Computed values

Formula  Space group  System  Method  Remark  Result
reduced-density amorphous InGaZnO4 (ρ = 5.53 g cm⁻³)  -  O atom (of those within 4 Å) whose 1s level changes most at an O vacancy (charge +2)  r²SCAN ΔSCF  not checked against measurements; a learned potential made the glass; without the cell's charged background, about 0.2 eV higher per unit of positive charge; some sites include a lasting rearrangement of the glass  O 1s ⟨ΔE_b⟩ over 32 sites (zero at the mean O binding energy of the film without defects) 0.44 eV; O 1s binding energy minus its mean over O atoms in the defect-free film, lowest of 32 sites -0.92 eV; O 1s binding energy minus its mean over O atoms in the defect-free film, highest of 32 sites 1.53 eV; O 1s core-level shift (CLS) from the mean O 1s binding energy of the defect-free film, averaged over the 5 sites with 2 In and 1 Ga nearest neighbours 0.12 eV; avg. ΔBE(O 1s) (3 sites bonded to 2 In + 1 Ga + 1 Zn, vs. mean O BE of the defect-free film) 0.65 eV; avg. ΔBE(O 1s) (4 sites bonded to 1 In + 1 Ga + 1 Zn, vs. mean O BE of the defect-free film) 0.29 eV
pseudomorphic Fe film on V(100)  -  2 atomic layers thick  r²SCAN+rVV10  the program warned about an electronic state; the slab's magnetism may be an artefact  surface work function 3.58 eV; nearest-neighbor distance from the first layer to substrate V 2.53 Å; Bader partial charge per atom in the first layer -0.50 e; top-layer spin magnetic moment per atom (Hirshfeld, absolute value) 3.21 μ_B; d-band center of the topmost atomic layer (E_F = 0) -1.57 eV
a free-standing (011) film of 8 cation layers cut from polar orthorhombic (Pca21) HfO2  -  polar axis c, with 3 × (O replaced by NH) on each face per 37 Å² cell  r²SCAN+rVV10  not checked against measurements  interlayer spacing between cation layers 7 and 8 (numbered from the positively polarized surface) 1.580 Å
adsorbate-free Ru(0001) surface  -  ordered monolayer of the carboxylic acid C5H10O2 (R-COOH → RCOO* + ½ H2, R = butyl)  r²SCAN+rVV10 on rev-vdW-DF2 geometries  this kind of calculation missed its lab check  surface density that minimises the energy per adsorbed molecule (3.97, 4.54 and 5.29 compared) 4.54 molecules/nm²
amorphous SiO2 surface bearing 4.1 OH per square nanometre  -  etch step (*O)2SiF(OH) + HF(g) + H2O(g) → (*O)2SiF2 + H2O(g) + H2O(g) (HF replacing OH, with H2O as the proton's relay), site with one Si atom initially bonded to one F (1.59 Å) and three O (1.59, 1.61, 1.63 Å), 1.45 nm² surface cell  ωB97M-V//r²SCAN+rVV10  not checked against measurements; one patch of a glass that a learned potential made; one site of one small amorphous model; the reference surface relaxed to a lower form; the surface is metastable, as it has a lower form  total binding energy of the two co-adsorbed molecules before reaction (negative if bound) -1.22 eV; energy of reaction between the separated reactants and the separated products -0.27 eV
parallel-stacked bilayer WSe2 along the AbA BcB → AbA CaC sliding path  -  under -4% biaxial strain, stacking listed bottom to top, anions in uppercase  r²SCAN+rVV10  this method missed its lab check  shear DW width (FK model) 5.30 nm
diamond cubic Si  Fd-3m  Au on Si's site  DD-RSH-CAM  -  nearest-neighbour Au–Si distance, charge state +1 2.40 Å; gold displacement from the lattice site in the +1 charge state 0.18 Å; nearest-neighbour Au–Si distance, charge state 0 2.38 Å; gold displacement from the lattice site in the 0 charge state 0.15 Å; nearest-neighbour Au–Si distance, charge state -1 2.37 Å; gold displacement from the lattice site in the -1 charge state 0.11 Å
gaseous ZnMe(OPh)⁻  -  doublet, anion of: methyl(phenoxo)zinc  ωB97X-D3(BJ)  -  zero-point vibrational energy (ZPVE) 3.488 eV
AlN (aluminum nitride)  No. 186  B4 structure, shear plane (0001), shear direction [1-100], other stresses relaxed to a constant 2 GPa hydrostatic tension, stress and strain as increments from the hydrostatic state  DFT (r2SCAN)  -  relative volume change at 21% shear strain -0.9 %; relative volume change at 24.5% shear strain -1.4 %; relative volume change at 28% shear strain -2.1 %; relative volume change at 29.6% shear strain -2.5 %; relative volume change at 31.5% shear strain -3.0 %; relative volume change at 35% shear strain -4.2 %
reaction Mo(N(CH3)2)4(g) + 4 HI(g) → Mo(s) + 2 CH3NCH2(g) + 4 CH3I(g) + 2 NH3(g)  -  -  rev-vdW-DF2  this method missed its lab check, putting depositions too far uphill  ZPE-uncorrected reaction energy (electronic energies only) -0.35 eV; reaction Gibbs energy at 200 °C with all gaseous species at partial pressures of 1 bar -2.65 eV; reaction Gibbs energy at 300 °C with all gaseous species at partial pressures of 1 bar -3.14 eV; reaction Gibbs energy at 400 °C with all gaseous species at partial pressures of 1 bar -3.63 eV
gas-phase reaction Ru(acac)3 → Ru(CH3C(O)CHCO)(acac)2 + CH3  -  acac: acetylacetonate  a collision-limit estimate on ωB97M(2)//PBE0-D3(BJ) with Lindemann falloff  not checked against measurements  log10(k_max / s⁻¹) at 300 °C in 100 Pa N2, with k_max an upper bound on the rate constant -4.5
gaseous BH3(CO)  -  name: carbonyltrihydridoboron  ωB97M-V//ωB97X-D3(BJ)  -  cation relaxation energy (E_rearranged − E_neutral geometry) -1.68 eV
gas-phase dissociative electron attachment e⁻ + nBuSH → CH3CH2CH2CHSH⁻ + H  -  parent molecule: 1-butanethiol  B2GP-PLYP-D3(BJ)//ωB97X-D3(BJ)  not checked against measurements  reaction threshold energy from thermochemistry at 0 K 3.33 eV
bimolecular gas-phase addition step CH3OH + RuO4 → RuO2(OHCH2O)(OH)  -  -  transition-state theory with Eckart tunneling on PBE0-D3(BJ)//ωB97X-D3(BJ)  not checked against measurements; spin-contaminated; may be far slower at low pressure  log₁₀[k_∞(100 °C)/(cm³ molec⁻¹ s⁻¹)] -20.2; log₁₀[k_∞(200 °C)/(cm³ molec⁻¹ s⁻¹)] -18.7; log₁₀[k_∞(300 °C)/(cm³ molec⁻¹ s⁻¹)] -17.6; log₁₀[k_∞(400 °C)/(cm³ molec⁻¹ s⁻¹)] -16.8
TiN (titanium mononitride)  No. 225  vacancy-mediated Cu diffusion, Ti sublattice, paired with V_Ti, rich limits at the elemental references or the onset of spontaneous vacancy formation, other compounds not considered  optB86b-vdW on r²SCAN geometries  the same calculation in r2SCAN missed its lab check; diffusion in real samples may be far faster  Q with thermal equilibrium vacancies (Ti-rich limit) 5.47 eV; Q with thermal equilibrium vacancies (N-rich limit) 2.96 eV
a-Ga-Zn-O (cation ratio Ga:Zn = 5:1)  -  Ga atom (neighbours O at 1.82, 1.84 and 1.91 Å; H at 1.62 Å; nearest metal Zn at 3.03 Å; 1.62 Å from the defect) at an O vacancy holding one H (charge 0; as H on metal; the missing O was bonded to 3 Ga; nearest metals Ga at 1.7 Å, Ga at 2.2 Å, Ga at 2.3 Å, Zn at 3.2 Å and Ga at 3.5 Å)  LAK on r²SCAN geometries  a learned potential made the glass; this form is never the stable one in HSE06  spin-up minus spin-down s-electron count in the atomic PAW sphere 0.042 electrons; n_p↑ − n_p↓ within the atomic PAW sphere 0.045 electrons; n_d↑ − n_d↓ in the atom's PAW sphere 0.004 electrons
NbPZr  No. 62  geometry optimized at the r²SCAN level, axis convention b < a < c  PBEsol + Boltzmann transport with a constant mean free path  the same calculation in r2SCAN missed its lab check  low-field Hall coefficient R_0 for H ∥ a at T = 295 K -2.52 ×10⁻¹⁰ m³/C; ordinary low-field Hall coefficient R_H for B ∥ b at 295 K (negative for electrons) -3.24 ×10⁻¹⁰ m³/C; ordinary Hall coefficient R_0 in the low-field limit (T = 295 K, H ∥ c, negative for electrons) -6.56 ×10⁻¹⁰ m³/C; ordinary Hall coefficient R_0 in the weak-field limit at 295 K, averaged over directions (negative for electron-like carriers) -4.11 ×10⁻¹⁰ m³/C
amorphous Al2O3  -  reaction Al-O + H2S → Al-SH + H-O of one molecule with one Al-O bond, at one 1.82 Å bond picked as typical, with the attacked Al bonded to 5 O, and the leaving O to 3 Al at angles of 118° and 132° to the bond  PBE0-D3(BJ) on r²SCAN+rVV10 geometries  barely checked against measurements; a learned potential made the glass; other bonds change too; probably about 0.2 eV too low, to judge by coupled cluster on molecules; the search is unsure in glasses with a metal; the attacked bond doesn't fully break  activation energy E_a from the lowest-energy pre-reaction state at the bond 0.19 eV
neutral P atom interacting with a neutral Cr atom in vacuum  -  lowest state found, classical two-body scattering using the repulsive portion of V(R), COM collision energy  scalar-relativistic ωB97M-V  not checked against measurements  σ_MT(E = 100 eV) 3.04 Å²; σ_MT(E = 300 eV) 1.83 Å²; σ_MT(E = 1000 eV) 0.865 Å²; σ_MT(E = 3000 eV) 0.388 Å²
bare Cu(111)  -  reaction Hf(OtBu)4 → C16H35HfO4* + H* (by C-H scission; Hf(OtBu)4 = tetrakis(tert-butoxo)hafnium) at a full inhibitor layer of acetic acid (bound by AcOH → C2H3O2* + ½ H2; 6.7 per nm²), less one molecule per cell,, 1.48 nm² cell, gas at 10 Pa  transition-state theory on rev-vdW-DF2//r²SCAN+rVV10  not checked against measurements; assumes that the H is carried off; the inhibitors move aside, over an unknown barrier; with estimated vibrations  log10 of the site-normalized net reaction rate in s⁻¹ at 150 °C, with competing channels neglected -21.6; log10 of the site-normalized net reaction rate in s⁻¹ at 250 °C, with competing channels neglected -18.6; log10 of the site-normalized net reaction rate in s⁻¹ at 350 °C, with competing channels neglected -16.4
amorphous Si3N4 with 4.3 F and 4.3 NH per nm²  -  reaction RuO4 → RuO4* (with its Ru=O added across a bond of the surface's Si, which opens), 1.16 nm² cell  rev-vdW-DF2//r²SCAN+rVV10  r2SCAN+rVV10 missed its lab check on barriers; its edge-sharing tetrahedra may be unusually reactive; one patch of a glass that a learned potential made; the slab has a lower form  barrier height measured from the adsorbed state 0.94 eV; transition-state energy referenced to the reactants at infinite separation 0.47 eV
Cl substituting for Ni at the coincidence interface of Pnma NiSi(010) with Ta-terminated WC-type TaN(0001)  -  areal solute density 1/1.42 nm⁻², commensurate 5:19 surface cells, θ = 7.4°, ε(TaN) = 3.5%, -3%  DFT (r2SCAN)  this method missed its lab check; an idealized interface, with no sites tried inside the TaN; the host has moments that may be an artifact; the conductor would break within itself first  Rice-Wang change in cleavage work per impurity atom (negative when embrittling), impurity left on the TaN side of the cleaved interface -4.54 eV; areal change in work of separation caused by the solute (negative if embrittling), solute on the TaN fracture surface -0.51 J m-2
Co(0001) (clean surface)  -  bis(ethylcyclopentadienyl)ruthenium adsorbed on a full inhibitor layer of ethanol (bound by EtOH → C2H5O* + ½ H2; 5.4 per nm²), surface cell area 1.47 nm²  r²SCAN+rVV10  not checked against measurements  adsorption energy for molecular (undissociated) adsorption, negative if favourable -0.64 eV
gaseous FeCl2(CO)2  -  name: dicarbonyldichloroiron  ωB97M-V without VV10//ωB97X-D3(BJ)  -  μ 4.00 D